monoclinic SnPtS₂Te₂ [P2/m], uniaxial strain ∥ [100]: -2.4% by DFT (LDA) (remark: doubtful: it relaxed to a cell whose proportions differ from the given one's by over 8%) → mean atomic volume 23.2 Å3/atom
trigonal Ni₂Zn₂Ge [P3̄m1] by DFT-HSE06 → bulk modulus K 130 GPa
CeIrGa3 [Fmm2] by DFT-r2SCAN → unit cell dimension a 5.981 angstrom, lattice parameter b 5.973 angstrom, lattice constant c 10.62 angstrom, crystallographic density Dx 9.478 g/cc, average nearest-neighbor distance ⟨dNN⟩ 2.581 angstrom, average distance between Ce and its 16 nearest neighbours 3.312 angstrom
PbSi4C5 [I-4] by PET-OMAD-S+D3(BJ) (machine-learned potential) → mean atomic volume 11.3 Å3/atom
AlN [Fm-3m], -1.2% biaxial strain in the (001) plane by DFT-HSE06 → computed E_gap 6.09 eV; vs lab value: unstrained AlN (wurtzite, P63mc): band gap = 6.2 eV (300 K, direct)
hexagonal Sc₂O [P6₃mc] by DFT-r2SCAN → mean atomic volume 15.6 Å3/atom
tetragonal HfS (hafnium monosulfide) [I4₁md], -2% (001) biaxial strain by DFT-PBEsol → mean atomic volume 16.2 Å3/atom
monoclinic Li₃AgBr₃I [Cm] by PET-OMat-S (machine-learned potential) → bulk modulus K 19 GPa
Ag2CuSbTe4 [I-42m], +1% uniaxial strain along [100] by r2SCAN+rVV10 → mean atomic volume 30.8 Å3/atom
orthorhombic Ti₂GaP [Cmcm] by BEEF-vdW → D(E) averaged from about 0.2 eV below to about 0.2 eV above EF 0.587 states/eV per atom
tetragonal Mo₄WRu [P4/mmm] by TPSS → mean atomic volume 15.4 Å3/atom
tetragonal ordered W₀.₅Mo₀.₅Pt₂ [P4/mmm], uniaxial strain ∥ [001]: +2.4% by TPSS (remark: doubtful) → strain energy 8.293 meV atom⁻¹
trigonal Ti₅VC₃N₃ [P3m1] by PET-MAD-S 1.6 (machine-learned potential) → G_Hill 175.4 GPa, aggregate Young's modulus Y (VRH) 432.4 GPa, elastic constant C11 493.5 GPa, elastic constant C12 153.1 GPa, elastic constant C13 164.5 GPa, elastic constant C33 473.6 GPa
monoclinic Mg₂Zn₂SeTe₃ [Cm], keeping the Mg₂Zn₂STe₃ lattice by DFT-HSE06 → computed E_gap 2.32 eV
NbMoSSe3 [P3m1] by r2SCAN+D3(BJ) → lowest q = 0 optical phonon frequency ν_opt (minus sign if imaginary) 23.79 cm^-1
triclinic YIn₂ScO₆ [P1] by DFT-PBEsol → electron effective mass 0.35 m0
monoclinic Ga₄Al₂N₄SbP [Cm], biaxially strained by +3% in the (100) plane, cell otherwise fixed by DFT-PBEsol → D(E) averaged from about 0.4 eV below to about 0.4 eV above EF 0.160 states/eV per atom, strain energy 24.21 meV atom⁻¹, mean in-plane stress (negative in compression) 8.350 GPa
SrCa3Rh6Zn2 [R3m] by SG4 → D(E) averaged from about 0.4 eV below to about 0.4 eV above EF 0.890 states/eV per atom, energy relative to the composition-weighted average of Sr₂Rh₃Zn and Ca₂Rh₃Zn in their R3̄m forms 4.566 meV atom⁻¹
cubic Mn₃Si (trimanganese silicide) [Pm3̄n] by DFT-HSE06 (remark: doubtful; without LO-TO splitting) → top zone-centre optical mode 378 cm^-1
InGaAsSb [Pmm2] by SG4 → lowest q = 0 optical phonon frequency ν_opt (minus sign if imaginary) 28.07 cm^-1
In3Ga3Al2P8 [R3m] by DFT-r2SCAN → computed Eg (direct) 1.331 eV
tetragonal Sc₃CoAu₂ [P4/mmm], keeping the Sc₃CoPd₂ lattice by SevenNet-0 (machine-learned potential) → lowest q = 0 optical phonon frequency ν_opt (minus sign if imaginary) 48.06 cm^-1
HfSi5C6 [R3], +1.5% biaxial strain in the (0001) plane by DFT-PBEsol (remark: without LO-TO splitting) → top zone-centre optical mode 850 cm^-1
Cd5SnS4Se2 [P-3m1], on the lattice of Pb5SnS4Se2 by HISS → computed Eg (direct) 1.264 eV